First-principles data

Calculations on an isolated sheet of ordered ZrSnS2Te1.5Se0.5 with MACE-MPA-0 (machine-learned potential) yield a ΔE_mix vs. isostructural 2D ZrSnS2Se2 and 2D ZrSnS2Te2 of 2.037 meV per atom.
With DFT-PBEsol, we obtain for a sheet of ZrSnS2TeSe a ΔE_mix vs. isostructural 2D ZrSnS2Se2 and 2D ZrSnS2Te2 of 0.665 meV per atom.
With DFT-PBEsol, we obtain for a sheet of Zr2Sn2S4TeSe3 a ΔE_mix vs. isostructural 2D ZrSnS2Se2 and 2D ZrSnS2Te2 of 0.429 meV per atom.